DFT results

optPBE-vdW run on LaCoAl4Ge2 (space group R-3m, No. 166) finished: ΔH_f = -0.49 eV/atom